Task: estimate the HSE06 result for Si on the O site in ordered Mg0.5Zn0.5O (Pmc21, no. 26) (ordered alloy, 2a site coordinated by 2 Mg and 2 Zn at an average distance of 1.98 Å) (remark: this charge state isn't settled).
Answer: distance from the Si atom to its nearest neighbour, O (charge +3) 1.67 Å, displacement of the Si atom from the lattice site (charge +3) 2.10 Å, distance from the Si atom to its nearest neighbour, O (charge +2) 1.69 Å and displacement of the Si atom from the lattice site (charge +2) 2.16 Å

Task: estimate the HSE06 result for an interstitial Si atom in inverse spinel dizinc stannate (P4122, no. 91) (remark: the guest may have taken a host atom's site; this charge state isn't settled).
Answer: distance from the Si atom to its nearest neighbour, O (charge +4) 1.78 Å